According to DD-PBE0 on HSE06 geometries, a Tc(In) center in bixbyite In2O3 (charge +1, spin 3/2, on the In site with 6 O at a mean 2.18 Å, about S6 symmetry) has a net spin on all the In atoms of 0.07 electrons, a net spin on all the O atoms of 0.45 electrons and a net spin on all the Tc atoms of 2.47 electrons.